r2SCAN+rVV10 gives Ba$_3$(BO$_3$)As(0001) surface (P6$_3$/mmc, hexagonal) (remark: may be polar) a surface energy of 0.89 J/m2.
DFT-r2SCAN predicts that BaPd$_2$P$_2$(102) surface (P4/mmm, tetragonal) has a surface energy of 0.84 J/m2.
DFT-PBE predicts that MgCu2-type SrAl$_2$(111) surface (Fd$\bar{3}$m, cubic) has a surface energy of 0.75 J/m2.
r2SCAN+rVV10 predicts that CaCuP(10$\bar{1}$3) surface (P6$_3$/mmc, hexagonal) has a surface energy of 1.36 J/m2.
DFT-r2SCAN predicts that the (321) surface of Pt7Si3 (Im-3m) (remark: perhaps lowered by a distortion) has a surface energy of 0.73 J/m2.
DFT-r2SCAN predicts that Ba$_2$Pt$_2$H(001) surface (Pmmn, orthorhombic) has a surface energy of 0.56 J/m2.
r2SCAN+rVV10 gives barium disilicate(010) surface (Pmn2$_1$, orthorhombic) a surface energy of 0.64 J/m2.
r2SCAN+rVV10 gives LiTiON(0001) surface (P$\bar{3}$m1, trigonal) a surface energy of 0.17 J/m2.
DFT-PBE gives the (111) surface of L12 TiNi3 (Pm-3m) (no spin) a surface energy of 2.04 J/m2.
DFT-PBE predicts that the (101) surface of Os2AlB2 (I4/mmm) has a surface energy of 2.57 J/m2.
DFT-r2SCAN gives Rb$_4$Zr$_6$SbTe$_{11}$(001) surface (Pm, monoclinic) (different surface termination) a surface energy of 0.43 J/m2.
DFT-r2SCAN gives the (11-21) surface of CaCu5-type SrCu5 (P6/mmm) a surface energy of 1.09 J/m2.
r2SCAN+D4 gives YGeCl$_5$(012) surface (P2$_1$/m, monoclinic) a surface energy of 0.18 J/m2.
DFT-r2SCAN predicts that yttrium orthoaluminate(10$\bar{1}$4) surface (R$\bar{3}$c, rhombohedral) has a surface energy of 1.49 J/m2.
DFT-PBE predicts that CeZr$_3$(111) surface (Pm$\bar{3}$m, cubic) has a surface energy of 1.18 J/m2.
DFT-r2SCAN predicts that the (110) surface of PaRh3Be (Pm-3m) has a surface energy of 1.57 J/m2.
DFT-r2SCAN gives ZrBe$_2$(11$\bar{2}$2) surface (P6/mmm, hexagonal) a surface energy of 2.16 J/m2.
DFT-r2SCAN gives double perovskite Nd$_2$ZnTiO$_6$(11$\bar{2}$) surface a surface energy of 1.25 J/m2.
r2SCAN+rVV10 gives BaAuBi(0001) surface (P$\bar{6}$m2, hexagonal) a surface energy of 0.80 J/m2.
r2SCAN+rVV10 predicts that SrRhGa(110) surface (P2$_1$3, cubic) (remark: perhaps lowered by a distortion) has a surface energy of 0.99 J/m2.
r2SCAN+rVV10 predicts that Ba$_3$InN(100) surface (Pm$\bar{3}$m, cubic) has a surface energy of 0.45 J/m2.
DFT-r2SCAN predicts that β-palladium hydride(111) surface has a surface energy of 0.54 J/m2.
DFT-r2SCAN gives YNi$_2$Ir$_3$(10$\bar{1}$1) surface (P6/mmm, hexagonal) (NSP calculation) a surface energy of 2.33 J/m2.
DFT-r2SCAN predicts that HfZr$_2$(100) surface (C2/m, monoclinic) has a surface energy of 1.90 J/m2.
DFT-PBE gives La$_3$Mg(100) surface (Pm$\bar{3}$m, cubic) a surface energy of 0.78 J/m2.
r2SCAN+rVV10 predicts that the (21-30) surface of ZrTe (P-6m2) has a surface energy of 1.41 J/m2.
r2SCAN+rVV10 gives Sn$_4$As$_3$(10$\bar{1}$7) surface (R$\bar{3}$m, rhombohedral) a surface energy of 0.54 J/m2.
r2SCAN+rVV10 predicts that hcp cadmium metal(10$\bar{1}$0) surface (P6$_3$/mmc, hexagonal) has a surface energy of 0.78 J/m2. Measurements on Cd (phase not stated) find a mean surface energy of 0.67 J/m² (573 K).
DFT-r2SCAN predicts that Au$_5$Sn(0001) surface (P$\bar{6}$2m, hexagonal) has a surface energy of 0.63 J/m2.
DFT-r2SCAN gives epsilon-Ag$_3$Sn(001) surface a surface energy of 0.68 J/m2.
DFT-r2SCAN predicts that Li$_4$PtIn(21$\bar{3}$0) surface (P6/mmm, hexagonal) has a surface energy of 0.76 J/m2.
r2SCAN+rVV10 predicts that SrBe$_3$O$_4$(10$\bar{1}$2) surface (P$\bar{6}$2c, hexagonal) has a surface energy of 1.56 J/m2.